Calculated properties

GGA-PBEsol run on orthorhombic Cu2GeSe3 (Imm2), point defect Ti_Cu, 1 in 10 (remark: doubtful: it relaxed to a cell whose proportions differ from the given one's by over 8%) finished: DOS near EF (about ±0.4 eV) = 0.278 states/eV per atom, spin polarization near the Fermi level = 14.89 %, net spin magnetisation per cell = 1.179 Bohr magnetons, highest spin moment of any atom = 0.721 Bohr magnetons
r²SCAN run on rhombohedral LaBiFe2O6 (R32) finished: ρ_calc = 7.613 g cm⁻³, mean nearest-neighbour distance = 2.080 Å, a = 5.603 Å, c lattice constant = 13.37 Å, mean interatomic distance between lanthanum and its 9 nearest neighbouring atoms = 2.656 Å, mean interatomic distance between bismuth and its 9 nearest neighbouring atoms = 2.633 Å
HSE run on (0 0 1) monoclinic Pt2Cu5 surface (C2/c), 17.0 Å film finished: electron work function = 4.59 eV
r²SCAN run on V3Ru (Fm-3m) finished: a = 5.945 Å
rVV10 run on VSe2 (Cmce), sheet, 2 layers finished: energy of cleavage = 0.46 J/m2
r²SCAN run on trigonal SrRu2O6 (P-31m) finished: shear modulus (VRH average) = 39.85 GPa, E_Hill = 106.0 GPa, elastic stiffness constant C11 = 230.1 GPa, elastic stiffness constant C12 = 144.9 GPa, elastic stiffness constant C13 = 60.26 GPa, elastic stiffness constant C33 = 94.49 GPa
HSE run on tetragonal Ti4VPd3 (P4/mmm) (remark: doubtful: it includes the strain energy of another functional's geometry) finished: E_f = -0.43 eV per atom
rVV10 run on monoclinic NiV2Se6 (C2/m), point defect Hf_V, 1 in 6 finished: energy of substitution = -1.23 eV
r²SCAN+SOC run on Y6RuSb2 (P-62m), neutral Ru interstitial, 27-atom cell finished: DOS near EF (about ±0.4 eV) = 0.791 states/eV per atom
GGA-PBEsol run on Ta2Nb5 (C2/m), Sn substituting for Nb (next to 9 Nb and 5 Ta), 1 in 20 finished: DOS near EF (about ±0.4 eV) = 1.185 states/eV per atom
r²SCAN run on tetragonal Ti2RhSi2 (P4/mbm), point defect Ga_Si, 1 in 12 finished: energy of substitution = 0.81 eV
PBEsol+D3(BJ) run on (11-20) rhombohedral SrCaNI surface (R-3m), 3.9 Å film (remark: doubtful: it includes the strain energy of another functional's geometry) finished: surface energy = 0.73 J/m2
SCAN+rVV10 run on monoclinic Ag3In5Sn (Cm), point defect Ag_In^0 (site 3 of 5), 27-atom cell, from the pure elements (remark: doubtful: it includes the strain energy of another functional's geometry) finished: E_f = 0.12 eV
GGA-PBEsol run on monoclinic RbNaCuP (P2_1/m), point defect v_Cu^0, 32-atom cell (remark: doubtful) finished: net spin magnetisation per cell = 0.495 Bohr magnetons, highest spin moment of any atom = 0.048 Bohr magnetons
SCAN+rVV10 run on cubic Ag12InAu3 (Im-3m) finished: DOS near EF (about ±0.4 eV) = 0.248 states/eV per atom
MACE-MPA-0 (machine-learned potential) run on MgY2AlN (P4/mmm), neutral Y vacancy, 30-atom cell, from the pure elements finished: E_f = 3.28 eV
GGA-PBEsol run on monoclinic Sc2PdZn5 (P2_1/m), point defect Hf_Sc (10-fold site), 1 in 8 finished: DOS near EF (about ±0.4 eV) = 0.452 states/eV per atom
HISS run on SrCa3Cu4 (P3m1), (11-20) surface, 10.4 Å film (remark: doubtful) finished: DOS near EF (about ±0.2 eV) = 0.427 states/eV per atom
PET-OMat-S (machine-learned potential) run on monoclinic ordered CaSn0.5Ge0.5Se2 (P2/m), point defect v_Se^0 (next to 3 Ca, 1 Ge and 2 Sn), 32-atom cell, from the pure elements finished: E_f = 2.82 eV
HISS run on cubic La4Sn3 (I-43d), point defect Al_Sn, 1 in 12 finished: DOS near EF (about ±0.4 eV) = 0.367 states/eV per atom
r²SCAN-L run on D019 MoCo3 finished: DOS near EF (about ±0.4 eV) = 0.838 states/eV per atom, spin polarization near the Fermi level = 1.83 %, highest spin moment of any atom = 0.519 Bohr magnetons
HSE run on (1 0 0) orthorhombic MgNiSn2 surface (Cmmm), 9.2 Å film finished: electron work function = 4.20 eV
EAM (force field) run on tetragonal Fe3Pd5 (P4/mmm) finished: lowest optical-branch frequency at the BZ center (negative for an imaginary mode) = 60.52 cm-1
optB88-vdW run on (0 1 0) orthorhombic ordered W0.5Mo0.5 surface (Cmme), 4.5 Å film finished: DOS near EF (about ±0.2 eV) = 1.005 states/eV per atom
HSE run on orthorhombic Pb5SnS3Se3 (Pmm2), point defect P_S (site 1 of 3), 1 in 12 finished: calculated largest gap near EF = 0.211 eV, calculated HOMO-LUMO energy gap ΔEHL = 0.000 eV
r²SCAN+SOC run on (1 0 0) tetragonal BaZnAl3 surface (I-4m2), 8.9 Å film finished: calculated Eg = 0.00 eV
r²SCAN+D3(BJ) run on HfZr2SnSe8 (P-3m1), Nb substituting for Hf, 1 in 4 finished: a = 3.777 Å, c lattice constant = 24.73 Å, mean dopant–neighbour distance over the 6 closest atoms = 2.643 Å, ΔV/V (per-atom volumes) = -0.757 %
HLE16 run on rhombohedral ordered ZnS0.75Te0.25 (R3m), point defect Bi_Te (site 2 of 2), 1 in 6 finished: calculated largest gap near EF = 0.670 eV, calculated HOMO-LUMO energy gap ΔEHL = 0.000 eV
GGA-PBEsol run on (1 0 1) tetragonal Cs2SeF4Cl2 surface (I4/m), 5.8 Å film finished: conduction band minimum below the vacuum level = 2.89 eV
GGA-PBEsol run on hexagonal Sc3RuGa2Zn3 (P-62m) finished: DOS near EF (about ±0.4 eV) = 0.778 states/eV per atom, shear modulus (VRH average) = 34.74 GPa, E_Hill = 93.27 GPa, elastic stiffness constant C11 = 131.9 GPa, elastic stiffness constant C12 = 74.97 GPa, elastic stiffness constant C13 = 85.40 GPa
r²SCAN run on Ca3CuIn3Si2 (P31m), neutral O interstitial, 27-atom cell finished: maximum change in position of a host atom = 0.211 Å
BLYP run on L12 Ni3In finished: DOS near EF (about ±0.4 eV) = 1.096 states/eV per atom, spin polarization near the Fermi level = -29.26 %, highest spin moment of any atom = 0.241 Bohr magnetons